| crystal | system | method | remark | reaction energy from total electronic energies [eV] | ΔrG at 200 °C, pi = 1 bar for every gas [eV] | ΔrG at 300 °C, pi = 1 bar for every gas [eV] | ΔrG at 400 °C, pi = 1 bar for every gas [eV] |
|---|---|---|---|---|---|---|---|
| the reaction MoOCl4(g) + 3 SiH4(g) → Mo(s) + 2 SiCl2(g) + SiH3OH(g) + 4 H2(g) | - | r²SCAN+rVV10//rev-vdW-DF2 | this method missed its lab check, putting depositions too far uphill | 0.18 | -1.89 | -2.30 | -2.72 |
| reaction Ru(cymene)(chd)(g) + 16 (CH3)2NNH2(g) → Ru(s) + 16 CH3NCH2(g) + 16 HCN(g) + 27 H2(g) | chd: 1,3-cyclohexadiene, cymene: p-cymene | optB88-vdW//rev-vdW-DF2 | this method missed its lab check, putting depositions too far uphill | 28.46 | -8.76 | -14.87 | -21.07 |
| reaction RhCl(CO)2(g) + Al(CH3)3(g) → Rh(s) + Al(CH3)2Cl(g) + 2 CO(g) + CH3(g) | - | RPBE//rev-vdW-DF2 | this method missed its lab check, putting depositions too far uphill | 1.31 | -0.07 | -0.32 | -0.57 |